First-principles data

| compound | space group | case | theory | result | measured |
|---|---|---|---|---|---|
| monoclinic niobium phosphide NbP2 | C2/m | - | PET-OMAD-S (machine-learned potential) | minimum optical phonon frequency ω_min at the Γ point (imaginary modes negative) 158.5 cm^-1 | - |
| Cs2HfCl4Br2 | C2/m | - | DFT (LDA) | minimum optical phonon frequency ω_min at the Γ point (imaginary modes negative) 44.61 cm^-1 | - |
| CdI2-type SiS2 | P-3m1 | at 3 GPa | rev-vdW-DF2 | minimum optical phonon frequency ω_min at the Γ point (imaginary modes negative) 242.6 cm^-1; κ_l,avg (300 K) 28.28 W/(m K); κ_L perpendicular to c at 300 K 38.51 W/(m K); c-axis lattice thermal conductivity at 300 K 7.822 W/(m K); lattice thermal conductivity (κ_xx + κ_yy + κ_zz)/3 at 300 K with one isotope per element 28.81 W/(m K) | - |
| orthorhombic GaAlAsSb | Pmm2 | -1.5% biaxial strain in the (001) plane | DFT (r2SCAN) | minimum optical phonon frequency ω_min at the Γ point (imaginary modes negative) 75.60 cm^-1; κ_l,avg (300 K) 39.83 W/(m K); lattice thermal conductivity (κ_xx + κ_yy + κ_zz)/3 at 300 K with one isotope per element 40.57 W/(m K) | - |
| rhombohedral tin bismuth telluride SnBi2Te4 | R-3m | - | rVV10 | minimum optical phonon frequency ω_min at the Γ point (imaginary modes negative) 28.70 cm^-1 | - |
| trigonal Sr3S2Te | P-3m1 | - | PET-OMAD-S+D3(BJ) (machine-learned potential) | minimum optical phonon frequency ω_min at the Γ point (imaginary modes negative) 83.22 cm^-1 | - |
| orthorhombic Cr4Pd intermetallic | Fmmm | on the lattice of V4Pd | DFT (r2SCAN) | minimum optical phonon frequency ω_min at the Γ point (imaginary modes negative) -66.83 cm^-1 | - |
| orthorhombic aluminum gallium arsenide Al4GaAs5 | Imm2 | - | DFT (r2SCAN) | minimum optical phonon frequency ω_min at the Γ point (imaginary modes negative) 72.97 cm^-1 | - |
| orthorhombic Mg3Y6Cu2Ni intermetallic | Cmmm | +1% biaxial strain in the (010) plane, other dimensions held | PET-OMat-S (machine-learned potential) | minimum optical phonon frequency ω_min at the Γ point (imaginary modes negative) 64.82 cm^-1 | - |
| monoclinic In2SSeTe | P21/m | - | r²SCAN+D3(BJ) | minimum optical phonon frequency ω_min at the Γ point (imaginary modes negative) -35.66 cm^-1 | - |
| hexagonal palladium indium germanide Pd3In2Ge | P6/mmm | - | DFT (r2SCAN) | minimum optical phonon frequency ω_min at the Γ point (imaginary modes negative) -110.8 cm^-1 | - |
| monoclinic Ag2Al2SSe3 | C2 | +3.6% uniaxial strain along [100], other dimensions held | DFT-PBEsol | minimum optical phonon frequency ω_min at the Γ point (imaginary modes negative) 30.30 cm^-1 | - |
| orthorhombic Fe5Pt intermetallic | Cmmm | - | hybrid DFT (HSE06) | minimum optical phonon frequency ω_min at the Γ point (imaginary modes negative) -222.5 cm^-1 | - |
| tetragonal Ni2AuAg3 intermetallic | P4/mmm | - | MACE-MPA-0 (machine-learned potential) | minimum optical phonon frequency ω_min at the Γ point (imaginary modes negative) 49.14 cm^-1 | - |
| cubic rubidium potassium sodium arsenide RbKNaAs | F-43m | - | DFT (LDA) | minimum optical phonon frequency ω_min at the Γ point (imaginary modes negative) 77.93 cm^-1 | - |
| tetragonal NiAu4Ag intermetallic | P4/mmm | +4.5% shear strain between [100] and [001] | DFT-PBEsol | minimum optical phonon frequency ω_min at the Γ point (imaginary modes negative) 46.86 cm^-1 | - |
| rhombohedral Ti2W3 intermetallic | R-3m | +3% biaxial strain in the (0001) plane, other dimensions held | hybrid DFT (HSE06) | minimum optical phonon frequency ω_min at the Γ point (imaginary modes negative) 135.6 cm^-1 | - |
| cubic BN | F-43m | -1% uniaxial strain along [111] | DFT-PBEsol | minimum optical phonon frequency ω_min at the Γ point (imaginary modes negative) 1049 cm^-1; κ_l,avg (300 K) 916.4 W/(m K); κ_L perpendicular to c at 300 K 901.8 W/(m K); c-axis lattice thermal conductivity at 300 K 945.6 W/(m K); lattice thermal conductivity (κ_xx + κ_yy + κ_zz)/3 at 300 K with one isotope per element 1915 W/(m K) | unstrained BN (cubic, F-43m): thermal conductivity 6 W/(cm K) (polycrystal); unstrained BN (zincblende, F-43m): thermal conductivity 7.6 W/(cm K) (298 K) |
| Ga2SeS | P3m1 | +1% uniaxial strain along [1-100] | HSE06+D3(BJ) | minimum optical phonon frequency ω_min at the Γ point (imaginary modes negative) 24.23 cm^-1 | - |
| Na2LiTaS4 | P-42m | -2% uniaxial strain along [100] | hybrid DFT (HSE06) | minimum optical phonon frequency ω_min at the Γ point (imaginary modes negative) 43.14 cm^-1 | - |
| rhombohedral yttrium molybdenum oxide Y6MoO12 | R-3 | +1.5% shear strain between [11-20] and [1-100] | DFT-PBEsol | minimum optical phonon frequency ω_min at the Γ point (imaginary modes negative) 106.6 cm^-1; relative permittivity ε_r (electronic contribution, averaged over directions) 4.917; mean long-wavelength refractive index 2.217 | - |
| rhombohedral magnesium calcium oxide MgCaO2 | R-3m | on the lattice of MgCdO2 | DFT-PBEsol | minimum optical phonon frequency ω_min at the Γ point (imaginary modes negative) 216.8 cm^-1; relative permittivity ε_r (electronic contribution, averaged over directions) 3.680; mean long-wavelength refractive index 1.918; birefringence (n_e − n_o) 0.004 | - |
| Be2CuGaSe4 | I-42m | - | DFT (r2SCAN) | minimum optical phonon frequency ω_min at the Γ point (imaginary modes negative) 97.85 cm^-1 | - |
| tetragonal Ta4Nb4NiPd3 intermetallic | I4mm | at 6 GPa | DFT (r2SCAN) | minimum optical phonon frequency ω_min at the Γ point (imaginary modes negative) 61.19 cm^-1 | - |